potassium indium oxide (K3InO3) [P-1]
functional: r2SCAN
E above hull: 9 meV per atom
crystal binding energy relative to isolated atoms: 3.49 eV/atom
density: 3.27 g/cm3

C2H2K2N8O5 [Pnna]
functional: r²SCAN+rVV10 shifted to the HSE06 gap
refractive index n along [100] at λ = 589 nm: 1.92
refractive index n along [010] at λ = 589 nm: 1.94
refractive index nc at 589 nm: 2.06